Crystal	Symmetry	System	Functional	Remark	Result
CuNiO2	P-4m2	2 + 2 superlattice	MACE-MPA-0 (machine-learned potential)	-	volume 11 Å³/atom
Sc2Ir4SnGe	#129	m/n superlattice, m = 2, n = 2	LDA	-	calculated band gap 0.0 eV
MnP-type nickel monogermanide	-	-	LAK	-	energy of formation -0.2 eV/atom
CaSb2O4	#12	-	TASK	-	median energy of the optical transitions 7.875 eV
Hf2GaB	#160	-	RPA@r²SCAN	-	energy of formation -0.4 eV/atom
BaSrEuBi2	#10	m/n superlattice, m = 1, n = 1	PBEsol	-	volume 40 Å³/atom
CaYSeS	#99	m/n superlattice, m = 2, n = 2	rMS-RPBEl	-	density of states within about 0.4 eV of the Fermi level 0.287 states/eV per atom
Ti4PdCu	#65	-	MACE-MPA-0 (machine-learned potential)	-	bulk modulus 147 GPa
Hg2Mg4S2Te3Se	Cm	-	HSE06	-	energy of formation -0.9 eV/atom
LaGaSe2	Pmn21	-	Hartree-Fock	-	onset of strong absorption (10 per μm) 7.359 eV; reflectance at 589 nm 16.55 %; refractive index at 589 nm 2.371; extinction coefficient at 589 nm 0.000; refractive index at 193 nm 3.041; extinction coefficient at 193 nm 0.000
MgZr2In	P4/mmm	-	r²SCAN	-	energy of formation -0.2 eV/atom
Ta2Ti2WRu3	P4mm	2 + 2 superlattice	r²SCAN+SOC	-	energy of formation -0.5 eV/atom
CdTi2Si	R-3m	-	LDA	-	energy of formation -0.1 eV/atom
FeCo2Ir2ZnGa2	P4/mmm	2 + 2 superlattice	HISS	-	density of states within about 0.4 eV of the Fermi level 0.320 states/eV per atom; spin polarisation near the Fermi level -38.57 %; largest spin moment on one atom 3.445 μB
Ti3Ta	#59	-	r²SCAN	-	density 7.726 g/cm³; mean distance to the nearest neighbour 2.771 Å; lattice constant a 4.717 Å; lattice constant b 5.631 Å; lattice constant c 5.252 Å; mean distance from Ta to its 12 nearest neighbours 2.921 Å
InSb2Te4	-	sheet, 2L, parallel, top-layer Te over bottom-layer Sb	rev-vdW-DF2	doubtful	density of states within about 0.2 eV of the Fermi level 0.488 states/eV per atom